Calculated properties

Q: What does r2SCAN+rVV10 shifted to the HSE06 gap give for PbAg4Cl6 (No. 8)?
A: The onset of direct absorption at 1 per μm is 3.26 eV, the theoretical onset above band gap is 0.47 eV, the onset of direct absorption at 10 per μm is 4.40 eV, the direct absorption at 589 nm is 0.00 per μm and the efficiency of an ideal solar cell 0.5 μm thick by direct absorption is 2.5 %.

Q: What does r2SCAN+rVV10 shifted to the HSE06 gap give for C4H16Ga2MnN4S4 (No. 15)?
A: The onset of direct absorption at 1 per μm is 4.21 eV, the theoretical onset above band gap is 0.09 eV, the onset of direct absorption at 10 per μm is 6.02 eV, the direct absorption at 589 nm is 0.00 per μm and the efficiency of an ideal solar cell 0.5 μm thick by direct absorption is 0.0 %.

Task: estimate the r2SCAN+rVV10 shifted to the HSE06 gap result for C2H4O2N2 (No. 14).
Answer: onset of direct absorption at 1 per μm 4.88 eV, theoretical onset above band gap 0.06 eV, onset of direct absorption at 10 per μm 5.47 eV, direct absorption at 589 nm 0.00 per μm and efficiency of an ideal solar cell 0.5 μm thick by direct absorption 0.0 %

Q: What does r2SCAN shifted to the HSE06 gap give for Ba7H12Br2 (No. 174)?
A: The onset of direct absorption at 1 per μm is 4.45 eV, the theoretical onset above band gap is 0.06 eV, the onset of direct absorption at 10 per μm is 4.85 eV, the direct absorption at 589 nm is 0.00 per μm and the efficiency of an ideal solar cell 0.5 μm thick by direct absorption is 0.0 %.